r2SCAN+U+rVV10 run on BiNiO(AsO4) (No. 2), (001) surface plane finished: γ_surf = 0.88 J/m²
DFT-r2SCAN run on TiFePt2(112) surface (No. 139) finished: γ_surf = 2.03 J/m²
DFT-r2SCAN run on MgHgSe2(102) surface (No. 122) finished: γ_surf = 0.35 J/m²
DFT-r2SCAN run on Y3Au4Al7 (C2/m), (20-1) surface finished: γ_surf = 1.32 J/m²
r2SCAN+U run on V6O11(103) surface (No. 2) finished: γ_surf = 0.83 J/m²
DFT-r2SCAN run on LiBa16Ag7Sc8O32 (I4/mmm), (110) surface (remark: may be polar) finished: γ_surf = 1.34 J/m²
DFT-r2SCAN run on Ca8Ta11PO38(110) surface (No. 3) finished: γ_surf = 0.93 J/m²
DFT-r2SCAN run on La4Zn2N(11-2) surface (No. 12) finished: γ_surf = 0.77 J/m²
r2SCAN+rVV10 run on A15 V3Ir(110) surface finished: γ_surf = 3.71 J/m²
DFT-r2SCAN run on W11Al4(01-1) surface (No. 2) finished: γ_surf = 3.03 J/m²
DFT-r2SCAN run on V3Si2O8(001) surface (No. 64) finished: γ_surf = 2.04 J/m²
DFT-r2SCAN run on DyPt3Si2(100) surface (No. 12) finished: γ_surf = 1.52 J/m²